[transition-state theory on optB88-vdW//r2SCAN+rVV10] β-Si3N4(0001) with 6.0 OH and 6.0 NH per nm², carrying the product of O-H* + Mo(C6H6)2 → O-Mo(C6H6)(C6H6·H)*, reaction Mo(C6H6)(C6H6·H)* + H2 → Mo(C6H6·H)(H2)* + C6H6 (with the co-reactant's H-H bond parted), surface cell area 1.50 nm², p = 10 Pa (remark: not checked against measurements; the slab has a lower form): Arrhenius activation energy of desorption of the gaseous product (250 °C) = 0.33 eV, log10 of the rate constant of desorption of the gaseous product in s⁻¹ (250 °C) = 11.5
[transition-state theory on HSE06-D3(BJ)//r2SCAN+rVV10] amorphous HfO2 with 6.7×10¹⁴ OH/cm², reaction O-H* + Hf(OiPr)4 → O-Hf(OiPr)3* + iPrOH (Hf(OiPr)4 = tetraisopropoxohafnium) at a full inhibitor layer of bis(dimethylamino)dimethylsilane (bound by SiMe2(NMe2)2 + H* → SiC4H12N* + C2H7N; 1.7 per nm²), surface cell area 1.19 nm², p = 10 Pa (remark: not checked against measurements; a surface atom is drawn up, over an unknown barrier; one patch of a glass that a learned potential made; with estimated vibrations): Arrhenius activation energy of desorption of the gaseous product (250 °C) = 0.54 eV, log10 of the rate constant of desorption of the gaseous product in s⁻¹ (250 °C) = 12.1
[transition-state theory on rev-vdW-DF2//r2SCAN+rVV10] (0001)-oriented 4H-SiC whose topmost Si atoms each carry one chemisorbed H, reaction Ru(tmm)(CO)3 → Ru(tmm)(CO)2* + CO (Ru(tmm)(CO)3 = tricarbonyl(trimethylenemethane)ruthenium), surface cell area 0.98 nm², p = 10 Pa (remark: not checked against measurements; on the hexagonally stacked one of this polytype's two terraces): Arrhenius activation energy of desorption of the gaseous product (250 °C) = 0.05 eV, log10 of the rate constant of desorption of the gaseous product in s⁻¹ (250 °C) = 12.8
[transition-state theory on optB88-vdW//r2SCAN+rVV10] amorphous SiO2 with 4.1 OH per nm², reaction C4H7O2* + H2 → nPrCOOH + H* at a full inhibitor layer of butanoic acid (bound by nPrCOOH + OH* → C4H7O2* + H2O; 3.4 per nm²), 1.45 nm² cell, gas at 10 Pa (remark: r2SCAN+rVV10 missed its lab check on layers' densities and losses; one patch of a glass that a learned potential made; the slab has a lower form): Arrhenius activation energy of desorption of the gaseous product (250 °C) = 0.98 eV, log10 of the rate constant of desorption of the gaseous product in s⁻¹ (250 °C) = 8.2
[transition-state theory on optB88-vdW//r2SCAN+rVV10] clean Ru(0001), reaction CH3O3S* + H2O → MeSO3H + OH* at a full inhibitor layer of methanesulfonic acid (bound by MeSO3H → CH3SO3* + ½ H2; 5.7 per nm²), surface cell area 1.57 nm², p = 10 Pa (remark: r2SCAN+rVV10 missed its lab check on layers' densities and losses; the reference surface relaxed to a lower form): Arrhenius activation energy of desorption of the gaseous product (250 °C) = 1.15 eV, log10 of the rate constant of desorption of the gaseous product in s⁻¹ (250 °C) = 5.6
[transition-state theory on optB88-vdW//r2SCAN+rVV10] amorphous Al2O3 with a surface F density of 7.2 nm⁻², reaction F* + HfCl4 → Cl* + HfFCl3 at a full inhibitor layer of (dimethylamino)trimethylsilane (bound by SiMe3(NMe2) → SiMe3(NMe2)*; 0.9 per nm²), surface cell area 1.11 nm², p = 10 Pa (remark: not checked against measurements; one patch of a glass that a learned potential made; the slab has a lower form; with estimated vibrations): Arrhenius activation energy of desorption of the gaseous product (250 °C) = 1.27 eV, log10 of the rate constant of desorption of the gaseous product in s⁻¹ (250 °C) = 5.5
[transition-state theory on r2SCAN+rVV10] TiN (100), bare, reaction [C4H9S]* + GaMe3 → Me* + [C4H9S]GaMe2 (GaMe3 = trimethylgallium) at a full inhibitor layer of butanethiol (bound by BuSH → C4H9S* + ½ H2; 5.6 per nm²), surface cell area 1.78 nm², p = 10 Pa (remark: not checked against measurements; in the adsorbed product the ligand only bridges to the surface; the reference layer relaxed to a lower form; the separated products may be too high; with estimated vibrations): Arrhenius activation energy of desorption of the gaseous product (250 °C) = 1.22 eV, log10 of the prefactor of desorption of the gaseous product in s⁻¹ (250 °C) = 20.4, log10 of the rate constant of desorption of the gaseous product in s⁻¹ (250 °C) = 8.7
[transition-state theory on optB88-vdW//r2SCAN+rVV10] Si(100)-(2×1), with one H on each dimer atom, carrying the product of Si-H* + MoCp2H2 → Si-MoH2(C5H5)* + CpH, reaction MoH2(C5H5)* + H2 → MoH3* + CpH, surface cell area 1.18 nm², p = 10 Pa (remark: not checked against measurements; the precursor's own reaction is doubtful): Arrhenius activation energy of desorption of the gaseous product (250 °C) = 2.59 eV, log10 of the rate constant of desorption of the gaseous product in s⁻¹ (250 °C) = -6.8
[transition-state theory on optB88-vdW//r2SCAN+rVV10] clean Cu(111), reaction C8H17S* + H2 → OctSH + H* at a full inhibitor layer of 1-octanethiol (bound by OctSH → C8H17S* + ½ H2; 6.1 per nm²), surface cell area 1.48 nm², p = 10 Pa (remark: r2SCAN+rVV10 missed its lab check on layers' densities and losses): Arrhenius activation energy of desorption of the gaseous product (250 °C) = 1.73 eV, log10 of the rate constant of desorption of the gaseous product in s⁻¹ (250 °C) = 3.7
[transition-state theory on r2SCAN+rVV10] amorphous WO3 with 4.1 OH per nm² (a model of tungsten's native oxide), reaction O-H* + Mo(NMe2)4 → O-Mo(NMe2)3* + HNMe2 (Mo(NMe2)4 = tetrakis(dimethylamido)molybdenum), 1.46 nm² cell, gas at 10 Pa (remark: not checked against measurements; one patch of a glass that a learned potential made): Arrhenius activation energy of desorption of the gaseous product (250 °C) = 0.88 eV, log10 of the prefactor of desorption of the gaseous product in s⁻¹ (250 °C) = 18.5, log10 of the rate constant of desorption of the gaseous product in s⁻¹ (250 °C) = 10.0
[transition-state theory on HSE06-D3(BJ)//r2SCAN+rVV10] amorphous MoO3, OH coverage 4.1 nm⁻² (native MoOx model), reaction Ru(EtCp)2 → C14H17Ru* + H* (by C-H scission, and then H2O leaves to the gas; Ru(EtCp)2 = bis(ethylcyclopentadienyl)ruthenium) at a full inhibitor layer of (dimethylamino)trimethylsilane (bound by SiMe3(NMe2) + H* → SiC3H9* + C2H7N; 2.7 per nm²), surface cell area 1.46 nm², p = 10 Pa (remark: not checked against measurements; one patch of a glass that a learned potential made; with estimated vibrations): Arrhenius activation energy of desorption of the gaseous product (250 °C) = 0.75 eV, log10 of the rate constant of desorption of the gaseous product in s⁻¹ (250 °C) = 5.4
[transition-state theory on optB88-vdW//r2SCAN+rVV10] clean W(110), reaction C9H13O3Si* + H2O → SiPh(OMe)3 + OH* at a full inhibitor layer of trimethoxy(phenyl)silane (bound by SiPh(OMe)3 → SiC9H13O3* + ½ H2; 1.3 per nm²), surface cell area 1.48 nm², p = 10 Pa (remark: r2SCAN+rVV10 missed its lab check on layers' densities and losses; some of the layer's molecules broke further as it was packed): Arrhenius activation energy of desorption of the gaseous product (250 °C) = 3.01 eV, log10 of the rate constant of desorption of the gaseous product in s⁻¹ (250 °C) = -6.6
[transition-state theory on HSE06-D3(BJ)//r2SCAN+rVV10] wurtzite CoO(0001) with 5.7 bridging OH per nm² (a model of cobalt's native oxide), reaction Ru(tmm)(CO)3 → C7H5O3Ru* + H* (by C-H scission, and then H2O leaves to the gas; Ru(tmm)(CO)3 = tricarbonyl(trimethylenemethane)ruthenium) at a full inhibitor layer of 3-hexyne (bound by hexyne + H* → C6H11*; 2.8 per nm²), 1.40 nm² cell, gas at 10 Pa (remark: not checked against measurements; with estimated vibrations): Arrhenius activation energy of desorption of the gaseous product (250 °C) = 1.19 eV, log10 of the rate constant of desorption of the gaseous product in s⁻¹ (250 °C) = 5.2
[transition-state theory on r2SCAN+rVV10] clean Mo(110), reaction C2F3O* + H2 → C2HF3O + H* at a full inhibitor layer of CF3COOH (bound by CF3COOH → C2OF3* + O* + ½ H2; 3.9 per nm²), surface cell area 1.54 nm², p = 10 Pa (remark: this method missed its lab check on layers' densities and losses): Arrhenius activation energy of desorption of the gaseous product (250 °C) = 2.00 eV, log10 of the prefactor of desorption of the gaseous product in s⁻¹ (250 °C) = 18.9, log10 of the rate constant of desorption of the gaseous product in s⁻¹ (250 °C) = -0.3
[transition-state theory on HSE06-D3(BJ)//r2SCAN+rVV10] amorphous TiO2 with adsorbed O-MoO2(acac)* (OH density 4.1 per nm²) from the reaction of MoO2(acac)2 with O-H* that releases acetylacetone, reaction MoO2(acac)* + H2 → MoHO2* + Hacac, surface cell area 1.46 nm², p = 10 Pa (remark: not checked against measurements; one patch of a glass that a learned potential made; the precursor's own reaction is doubtful): Arrhenius activation energy of desorption of the gaseous product (250 °C) = 1.26 eV, log10 of the rate constant of desorption of the gaseous product in s⁻¹ (250 °C) = 6.0
[transition-state theory on rev-vdW-DF2//r2SCAN+rVV10] hydroxylated wurtzite ZnO(0001) (5.6 bridging OH/nm²), reaction [C6H6N]* + MoCl5 → Cl* + [C6H6N]MoCl4 at a full inhibitor layer of aniline (bound by aniline + OH* → C6H6N* + H2O; 4.9 per nm²), less one molecule per cell,, surface cell area 1.44 nm², p = 10 Pa (remark: not checked against measurements; in the adsorbed product the ligand only bridges to the surface; its electronic state is in doubt; other bonds change too; the polar slab has an unscreened field; the reference layer relaxed to a lower form; with estimated vibrations): Arrhenius activation energy of desorption of the gaseous product (400 °C) = 1.00 eV, log10 of the rate constant of desorption of the gaseous product in s⁻¹ (400 °C) = 11.4
[transition-state theory on ωB97M-V//r2SCAN+rVV10] hydroxylated monoclinic ZrO2(-111), with 4.5 bridging OH per nm², carrying the product of O-H* + RuCpEt(CO)2 → O-RuEt(CO)2* + CpH, reaction RuEt(CO)2* + H2 → RuH(CO)2* + C2H6, surface cell area 1.33 nm², p = 10 Pa (remark: not checked against measurements; the reference surface relaxed to a lower form): Arrhenius activation energy of desorption of the gaseous product (250 °C) = 0.30 eV, log10 of the rate constant of desorption of the gaseous product in s⁻¹ (250 °C) = 11.4